DFT results

With r2SCAN meta-GGA, we obtain for the neodymium scandium telluride NdScTe3 (space group #161) (remark: 4f levels left out) a computed E_g of 1.15 eV. Calculations on ScWN3 (space group R-3) with HSE06 hybrid DFT yield a computed E_g of 2.73 eV. With HSE06 hybrid DFT, we obtain for CsBa2Br3Cl2 (space group P21/c) a computed E_g of 5.91 eV. With an optimally tuned hybrid with spin-orbit coupling, we obtain for ordered Cs0.5Li0.5Br (space group #129) a computed E_g of 7.51 eV. Calculations on the barium zirconium titanium oxide Ba3ZrTi2O9 (space group #164) with HSE06 hybrid DFT yield a computed E_g of 3.63 eV. With DFT (PBE), we obtain for the Cs-Au-Sn compound Cs4Au7Sn2 (space group #166) a computed E_g of 0.00 eV. With HSE06 hybrid DFT, we obtain for Cs2TeF6 (space group P31c) a computed E_g of 5.92 eV. Calculations on the thallium palladium chloride Tl2PdCl4 (space group #123) with HSE06 hybrid DFT yield a computed E_g of 1.86 eV. With HSE06 hybrid DFT, we obtain for the potassium iridium telluride KIrTe2 (space group #166) a computed E_g of 1.58 eV. Calculations on Be(OH)2 (beryllium hydroxide) (space group #137) with r2SCAN+rVV10 yield a computed E_g of 5.34 eV. Experiment gives In(OH)3 (Im-3) a band gap of 5.15 eV. With DD-r2SCANH with spin-orbit coupling, we obtain for In(OH)3 (indium hydroxide) (space group #148) a computed E_g of 6.48 eV. Calculations on the lutetium indium iodide LuInI4 (space group #13) with r2SCAN meta-GGA yield a computed E_g of 2.80 eV.